Computed values

orthorhombic Pd [Cmcm] | DFT-PBEsol | density of states within about 0.4 eV of the Fermi level 1.805 states/eV per atom